Calculations on an As vacancy with added F near the interface of Al2O3 on As-terminated In0.5Ga0.5As(001) (1.1 Å into the In0.5Ga0.5As from interface 1, the upper As-terminated (001) face of In0.5Ga0.5As against Al2O3) with r2SCAN (remark: one site in one model; not checked against measurements) yield a fluorine binding energy relative to the interstitial 8.6 Å inside In0.5Ga0.5As, with the Fermi level at the valence band maximum of In0.5Ga0.5As (positive if bound) of 2.60 eV, a binding energy of F (positive for bound) referenced to the F interstitial 8.6 Å deep in In0.5Ga0.5As, EF at midgap of In0.5Ga0.5As of 2.41 eV and an Eb (positive = bound) vs. F_i at 8.6 Å depth in In0.5Ga0.5As, EF = E_CBM of In0.5Ga0.5As of 2.22 eV.